Calculated properties

* fluorinated β-Ga2O3(010), with 2.9 terminal F and 8.7 bridging F per nm², etch step *GaF3 + HCl(g) → *GaF3-Cl + H (on 1 O) (HCl splitting its H-Cl bond), in-plane cell area of 1.37 nm²: rev-vdW-DF2//r²SCAN+rVV10 (remark: not checked against measurements; the surface is metastable, as it has a lower form) activation barrier (from the adsorbed state) 1.39 eV, transition-state energy (relative to the separated reactants) 0.78 eV
* hydrogen-passivated silicon (001) surface with 2×1 periodicity, reaction H* + H* → H2(g) (recombinative desorption; both atoms leave one Si atom) with both atoms from the first of two neighbouring top atoms that aren't dimerised (SiH-H and GeH-H), surface supercell of 2.36 nm²: ωB97M-V//r²SCAN+rVV10 (remark: not checked against measurements) reaction energy (to the separated products) 1.82 eV, reaction energy (to the adsorbed products, before desorption) 2.02 eV
* Langmuir–Hinshelwood reaction Al(CH3)2* + Ti(N(CH3)2)2Cl2* → Al(CH3)2Cl* + Ti(N(CH3)2)2Cl* on the Al-terminated (110) facet of γ-phase TiAl: r²SCAN+rVV10//rev-vdW-DF2 (remark: this method puts whole depositions too far uphill; the slab's lower magnetic state isn't used) reaction energy (each species adsorbed separately) -0.20 eV
* low-cristobalite SiO2 (101) facet terminated by single silanols at 4.9/nm², C atom (in C6H18HfN3; bonded to 3 H and C; one of 2 alike) of the adsorbed product of the step O-Hf(NEtMe)3* + NH3 → O-Hf(NH2)(NEtMe)2* + HNEtMe (earlier: Hf(NEtMe)4 binds at O-H and loses NEtMe as HNEtMe), θ = 0.61 nm⁻²: r²SCAN on r²SCAN+rVV10 geometries (remark: the product may have lower forms) Bader charge of C (ground state) 0.07 e, Bader charge of C (with the core hole, counting its charge) -1.07 e, adsorbate's gain of Bader electrons with the core hole (which overstates the charge transfer) 0.05, range of the initial-state C 1s shifts over the like atoms (highest less lowest) 0.22 eV
* ion-pair process e⁻ + Ir(CO)(NO) → [Ir(NO)]⁻ + [CO]⁺ + e⁻ (gas phase): r²SCAN-D4//ωB97X-D3(BJ) (remark: not checked against measurements) thermochemical threshold energy at 0 K 15.21 eV
* hydroxyl-terminated α-Al2O3(0001) at a bridging OH coverage of 15.3 nm⁻², C atom (in C3H8AlO2; bonded to H, O and 2 C) of the adsorbed product of the step O-AlMe(OiPr)* + H2O → O-Al(OH)(OiPr)* + CH4 (earlier: AlMe2(OiPr) monomer binds at O-H and loses Me as CH4), θ = 0.73 nm⁻²: PBEsol ΔSCF on r²SCAN+rVV10 geometries (remark: not checked against measurements; the product may have lower forms) core-level C 1s binding-energy shift (relative to C bonded to H, O and 2 C in gaseous AlMe2(OiPr)) -1.39 eV
* a 6-atom Cu cluster on bare InP(110), unreacted with the surface: HSE06+D3(BJ)//r²SCAN+rVV10 (remark: the same calculation in r2SCAN+rVV10 missed its lab check; may include a change of the surface itself; an atom lies within the surface; rests on an intact structure that is metastable against reacting with the surface; the program warned about an electronic state; the flat form isn't level) energy of the heaped or upright form less the flat-lying form -0.28 eV
* bare TiN(100) surface, reaction [C3H7Cl2Si]* + MoCl5 → Cl* + [C3H7Cl2Si]MoCl4* at a full inhibitor layer of trichloro(propyl)silane (bound by Si(nPr)Cl3 → SiC3H7Cl2* + Cl*; 1.7 per nm²), 10 Pa gas pressure, 1.78 nm² cell: transition-state theory on optB88-vdW//r²SCAN+rVV10 (remark: not checked against measurements; from a constrained structure, not a true saddle; the top lies beyond the product, and no barrier on the way was located; with estimated vibrations) log10 of the forward rate per site in s⁻¹, ignoring the reverse reaction (400 °C) 4.1
* layered hexagonal (held flat) Al0.75Sc0.25N with Y on 16.7% of the cation sites, clamped to the wurtzite phase's (0001) plane at 0% biaxial strain, one quasi-random Al28Sc12Y8N48 cell: r2SCAN meta-GGA (remark: not checked against measurements) lattice constant a 3.354 Å, lattice constant c 4.685 Å
* SiH2CH3* → CH3* + SiH2* on Co/Si-terminated CoSi(100): harmonic transition-state theory on r²SCAN+rVV10//rev-vdW-DF2 (remark: the same calculation in rev-vdW-DF2 missed its lab check on barriers; the slab's lower magnetic state isn't used) log10 of the forward rate constant in s⁻¹ (200 °C) 3.9, log10 of the forward rate constant in s⁻¹ (300 °C) 5.3, log10 of the forward rate constant in s⁻¹ (400 °C) 6.3, log10 of the backward rate constant in s⁻¹ (300 °C, per site at unit coverages) 6.8
* gas-phase reaction Ag(hfac)(OH2) → Ag(hfac) + H2O, hfac: hexafluoroacetylacetonato: PBE0-D3(BJ) (remark: not checked against measurements) bond dissociation enthalpy at 298 K 58.5 kJ/mol, reaction entropy at 298 K and 1 bar 123 J/(mol K)
* F in place of one Ru atom 2.3 Å below the stepped Ru(10-15) surface: BEEF-vdW on rescaled rev-vdW-DF2 geometries (remark: the same calculation in rev-vdW-DF2 missed its lab check on pure metals; metastable, as the impurity lies over 1 eV lower away from the site) substitution energy (F taken from gaseous HF minus ½ H2, Ru returned to solid Ru) 3.90 eV, segregation energy (from the like site 3.9 Å deep, negative if this site is favored) -0.44 eV
* gas-phase ion-pair formation e⁻ + GeMe3(NMe2) → GeMe3⁺ + NMe2⁻ + e⁻: PBE0-D3(BJ)//ωB97X-D3(BJ) (remark: not checked against measurements) thermochemical threshold energy at 0 K 8.95 eV
* gaseous Ir(EtCp)(cod), name: (1,5-cyclooctadiene)(ethylcyclopentadienyl)iridium: ωB97M-V//ωB97X-D3(BJ) C 2p share of the orbital emptied by vertical ionization 71 %, Ir 5d share of the orbital emptied by vertical ionization 20 %, H 1s share of the orbital emptied by vertical ionization 5 %, root-mean-square radius of the orbital emptied by vertical ionization 2.3 Å
* substitutional magnesium on an titanium site in a-Ti42Si8N50, mean value over the sites sampled: PBEsol on r²SCAN geometries (remark: not checked against measurements; a learned potential made the glass) substitution energy (against bulk Mg and bulk Ti) 1.38 eV
* AlN with dual cation substitution by Ca (16.7%) and Si (16.7%) in the layered-hexagonal (h-BN-type) phase, layers held planar, 0 GPa, Al32Ca8Si8N48 quasirandom supercell, single configuration: r2SCAN meta-GGA (remark: not checked against measurements) lattice constant a 3.371 Å, lattice constant c 4.298 Å
* HfCl4 adsorbed on aminated monoclinic HfO2(001), with 3.8 bridging NH2 and 3.8 bridging OH per nm², coverage 0.95 per nm², intact: r²SCAN+rVV10 (remark: not checked against measurements; the surface is metastable, as it has a lower form) adsorption energy (negative if bound) -2.40 eV
* Ge in Fd-3m, under uniaxial compression along [111], all other stress components relaxed: r2SCAN meta-GGA volume change (at 20% compressive strain) -9.1 %
* low-density a-InGaZnO4 (ρ = 5.24 g/cm³), O atom (of a hydroxyl; neighbours Ga at 1.88 Å (which has 4 O), Zn at 2.17 Å (4 O); H at 0.972 Å; 0.97 Å from the defect) at interstitial H (charge +1; as a hydroxyl; nearest metals Ga at 2.4 Å, Zn at 2.7 Å, Zn at 2.9 Å, Zn at 2.9 Å and Ga at 3.1 Å): HSE06 on r²SCAN geometries (remark: such values missed their lab check; a learned potential made the glass; the sign means little, as η is near 1) quadrupole coupling C_Q of ¹⁷O -6.51 MHz, field-gradient asymmetry η 0.95
* splitting of surface-bound MoH into adsorbed molybdenum and hydrogen atoms on Si-terminated Mo5Si3(110): rev-vdW-DF2 (remark: the saddle has no imaginary mode on a rigid slab; DFT didn't follow the whole path) Mo-H distance in the transition state (breaking bond) 2.14 Å, net Bader charge on the adsorbate in the transition state -0.25 e, zero-point correction to the forward barrier -0.04 eV
* wet-etch step in which aqueous NH2O⁻ breaks the Si-H bond of the silicon model cluster Si(SiH3)3-H, 3 added explicit waters, c(etchant) = 1 mol/L, along the associative path: r²SCAN-D4/SMD//B3LYP-D4 (remark: this method missed its lab check) Gibbs energy barrier at 25 °C (largest rise from the reactants or any minimum reached first) 70.1 kJ/mol, log10 of the Eyring rate per bond in s⁻¹ (25 °C, 1 mol/L of etchant) 0.5
* Ta at the Σ5 (210)[001] symmetric tilt grain boundary in fcc Rh, 1.24 solute atoms per nm²: r2SCAN meta-GGA (remark: this method missed its lab check) segregation energy from its most stable site in bulk Rh (negative if bound) (most stable site) -0.10 eV
* rutile GeO2, F at the O position adjacent to As at the Ge position, most stable geometry for each charge state: r2SCAN meta-GGA (remark: not checked against measurements) relaxation volume (charge 0) 10.9 Å³, slope of the formation energy with tensile biaxial strain in the (001) plane (charge 0) -180 meV/%, slope of the formation energy with tensile strain under uniaxial stress along [100] (charge 0) -48 meV/%
* hydroxylated bixbyite Y2O3(111) surface bearing 3.1 bridging OH/nm², after 2.1 OH/nm² were substituted by Cl, cell area 1.94 nm²: r²SCAN+rVV10 shift of the vacuum level from the unmodified surface (against the potential deep in the slab) 1.28 eV